DFT results

formula, system, method, remark, "reaction energy (from the free gas and the empty glass, with the by-product removed to the gas, negative if favourable) [eV]"
a-SiO₂ with OH:Si = 1:6 (Si₃₆O₇₅H₆ cell), "reaction Si-OH + H2 → Si-H + H2O of one molecule with one Si-OH bond, at a representative 1.62 Å Si–O bond, with the attacked Si coordinated by 4 O, and the leaving O by 1 H and 1 Si at 124° to that bond", r2SCAN+rVV10, this method missed its lab check on reaction energies; the glass is a bond-switching model, 1.21